{"compound": "FePdSb4", "space_group": "P21/c, monoclinic", "system": "(001)-oriented surface, 12.8-Å-thick slab", "method": "TASK", "work function Φ [eV]": 4.0}
{"compound": "EuGa", "space_group": "C2/m, monoclinic", "system": "(001)-oriented surface, 5.2-Å-thick slab", "method": "PBEsol+U+SOC", "work function Φ [eV]": 2.7}
{"compound": "PtAg3Zn4", "system": "(110) film, about 8 Å thick", "method": "DFT (PBEsol)", "work function Φ [eV]": 4.6}
{"compound": "NiSbS", "space_group": "P213", "system": "(001) surface, 5.9 Å film", "method": "DFT-LDA", "work function Φ [eV]": 4.7}
{"compound": "F6PdTa", "space_group": "C2/m, monoclinic", "system": "nanosheet, 2-layer slab", "method": "vdW-DF3-opt2", "work function Φ [eV]": 6.4}
{"compound": "Mo4Ta2TiW2", "space_group": "C2/m, monoclinic", "system": "(100)-oriented surface, 12.8-Å-thick slab", "method": "r2SCAN meta-GGA", "work function Φ [eV]": 4.3}
{"compound": "BiGa2O8Sb", "space_group": "Cmmm, orthorhombic", "system": "(100)-oriented surface, 9.7-Å-thick slab", "method": "PBEsol+D3(BJ)", "work function Φ [eV]": 7.1}
{"compound": "AgBa4Ge", "space_group": "C2/c, monoclinic", "system": "(001)-oriented surface, 12.3-Å-thick slab", "method": "r2SCAN meta-GGA", "work function Φ [eV]": 2.2}
{"compound": "Mo6Ta5W", "space_group": "Immm, orthorhombic", "system": "(001)-oriented surface, 20.3-Å-thick slab", "method": "HISS", "work function Φ [eV]": 4.8}
{"compound": "Sn2TaTi3", "space_group": "P-3m1, trigonal", "system": "(10-10)-oriented surface, 4.0-Å-thick slab", "method": "r2SCAN+SOC", "work function Φ [eV]": 4.4}
{"compound": "CuMgSb", "space_group": "P63mc, hexagonal", "system": "(10-10)-oriented surface, 11.2-Å-thick slab", "method": "HSE06 hybrid DFT", "work function Φ [eV]": 4.5}
{"compound": "Hf3RhCu2", "system": "(110) film, about 9 Å thick ({110} on the underlying cubic axes), with Ni for the outermost Cu", "method": "rev-vdW-DF2", "work function Φ [eV]": 4.2}
{"compound": "Ge2HfTa2", "space_group": "P4/mbm, tetragonal", "system": "(100)-oriented surface, 10.4-Å-thick slab", "method": "r2SCAN meta-GGA", "work function Φ [eV]": 4.4}
{"compound": "Ir5Rh4", "space_group": "I4/mmm, tetragonal", "system": "(100)-oriented surface, 4.0-Å-thick slab", "method": "DFT (PBEsol)", "work function Φ [eV]": 4.7}
{"compound": "CoPt", "system": "slab model of the (001) surface, ~7 Å thick, outermost Pt replaced by Pd", "method": "optPBE-vdW", "work function Φ [eV]": 5.2}
{"compound": "AlCuNi", "space_group": "I4mm, tetragonal", "system": "(110)-oriented surface, 10.3-Å-thick slab", "method": "r2SCAN meta-GGA", "work function Φ [eV]": 4.9}
{"compound": "AgMgSc4", "system": "slab model of the (101) surface, ~13 Å thick, outermost Sc replaced by Zr", "method": "DFT (PBEsol)", "work function Φ [eV]": 3.5}
{"compound": "Ir2MnTe6", "system": "slab model of the (010) surface, ~8 Å thick, indexed on the ordered crystal's axes", "method": "HSE06 hybrid DFT", "remark": "doubtful", "work function Φ [eV]": 4.9}
{"compound": "Ru2Ti3W", "system": "slab model of the (110) surface, ~9 Å thick", "method": "vdW-DF-cx", "work function Φ [eV]": 4.2}
{"compound": "PbTe3", "space_group": "P4/nmm, tetragonal", "system": "(100)-oriented surface, 6.7-Å-thick slab", "method": "DFT (PBEsol)", "work function Φ [eV]": 4.6}
{"compound": "GaSc5Te4", "space_group": "I4/m, tetragonal", "system": "(100)-oriented surface, 9.1-Å-thick slab", "method": "r2SCAN meta-GGA", "work function Φ [eV]": 3.3}
{"compound": "CoRu2Sc3", "space_group": "Cmmm, orthorhombic", "system": "(010)-oriented surface, 13.3-Å-thick slab", "method": "HSE06 hybrid DFT", "work function Φ [eV]": 4.1}
{"compound": "CuGe2Mg2Ni", "system": "slab model of the (010) surface, ~12 Å thick ({001} of the parent tetragonal lattice), outermost Mg replaced by Zn", "method": "mBEEF", "work function Φ [eV]": 4.5}
{"compound": "Br6Fr2W", "system": "slab model of the (111) surface, ~12 Å thick, indexed on the ordered crystal's axes", "method": "optB86b-vdW", "work function Φ [eV]": 4.1}